Simulation summary

Sn3O4 (Pbam), holes | HSE06 + SOC | Seebeck coefficient (1e+18 cm⁻³ doping, 900 K) 679 uV/K | Seebeck coefficient (1e+19 cm⁻³ doping, 900 K) 481 uV/K | Seebeck coefficient (1e+20 cm⁻³ doping, 900 K) 285 uV/K | Seebeck coefficient (1e+21 cm⁻³ doping, 900 K) 106 uV/K